Calculated properties

r²SCAN+rVV10 gives a surface Ir atom (bonded to 9 Ir, and to O of the adsorbate; level with the adsorbate-free surface's top heavy atom) beside intact adsorbed iPrOH on bare Ir(111) surface (at a coverage of 0.98/nm²) a shortest Ir–Ir bond length of 2.69 Å, a longest Ir–Ir bond length of 2.74 Å and an interatomic distance of the Ir-O bond (substrate to adsorbate) of 2.23 Å.